{"formula": "tetradymite (Bi2Te2S)", "case": "I(Te) defect, sublattice concentration 1/14", "xc": "LDA", "remark": "doubtful: it includes the strain energy of another functional's geometry", "substitution energy E_sub [eV]": -0.2}
{"formula": "Hf2Ti2BiSb", "sg": "I4mm, no. 107", "case": "Cd(Sb) defect, sublattice concentration 1/5", "xc": "r2SCAN", "substitution energy E_sub [eV]": 2.0}
{"formula": "ramsdellite titania", "case": "H(O) defect (site 2 of 2), sublattice concentration 1/16", "xc": "rMS-RPBEl", "remark": "doubtful: it includes the strain energy of another functional's geometry", "substitution energy E_sub [eV]": 3.9}
{"formula": "kusachiite (copper bismuthate)", "case": "Mo(Bi) defect, sublattice concentration 1/8", "xc": "r²SCAN+rVV10", "remark": "not the ground state", "substitution energy E_sub [eV]": 0.0}
{"formula": "RuIrCo", "sg": "I4mm, no. 107", "case": "Pd(Ru) defect, sublattice concentration 1/9", "xc": "r2SCAN", "substitution energy E_sub [eV]": 0.3}
{"formula": "pilsenite (Bi4Te3)", "case": "Cd(Bi) defect (3-fold site), sublattice concentration 1/16", "xc": "r²SCAN+D3(BJ)", "substitution energy E_sub [eV]": 1.0}
{"formula": "Ti2PtNiGe2", "sg": "P-4m2, no. 115", "case": "As(Ge) defect, sublattice concentration 1/8", "xc": "PET-OMat-S (machine-learned potential)", "substitution energy E_sub [eV]": -0.1}
{"formula": "Ga5Al3As2Sb6", "sg": "Pm", "case": "Se substituting for As (next to 2 Al and 2 Ga), 1 in 4", "xc": "r2SCAN", "remark": "doubtful", "substitution energy E_sub [eV]": 0.1}
{"formula": "TiIr2Ga", "sg": "P4/mmm, no. 123", "case": "Sc(Ti) defect, sublattice concentration 1/8", "xc": "r2SCAN", "substitution energy E_sub [eV]": -0.6}
{"formula": "Ca2Ag", "sg": "I4/mmm, no. 139", "case": "Li(Ag) defect, sublattice concentration 1/9", "xc": "r²SCAN+SOC", "substitution energy E_sub [eV]": 0.6}
{"formula": "Ta2Si", "sg": "I4/mcm", "case": "W substituting for Si, 1 in 8", "xc": "PBEsol", "substitution energy E_sub [eV]": 3.3}
{"formula": "L12 Fe3Ga", "sg": "Pm-3m, no. 221", "case": "Hg(Ga) defect, sublattice concentration 1/8", "xc": "TM", "remark": "doubtful: it includes the strain energy of another functional's geometry", "substitution energy E_sub [eV]": 7.9}
{"formula": "VPd9Sn2", "sg": "P4/mmm, no. 123", "case": "In(Sn) defect, sublattice concentration 1/4", "xc": "LDA", "remark": "doubtful: it includes the strain energy of another functional's geometry", "substitution energy E_sub [eV]": 0.0}
{"formula": "Pt9Zn2Sn", "sg": "P4/mmm, no. 123", "case": "Au(Pt) defect (site 1 of 4), sublattice concentration 1/18", "xc": "r2SCAN", "substitution energy E_sub [eV]": 0.5}
{"formula": "ScHfSb", "sg": "P4/nmm, no. 129", "case": "Mg(Sc) defect, sublattice concentration 1/8", "xc": "BLYP", "remark": "doubtful: it includes the strain energy of another functional's geometry", "substitution energy E_sub [eV]": 0.7}
{"formula": "Ag2CuSbS4", "sg": "I-42m, no. 121", "case": "Te(S) defect, sublattice concentration 1/16", "xc": "LDA", "remark": "doubtful: it includes the strain energy of another functional's geometry", "substitution energy E_sub [eV]": 0.8}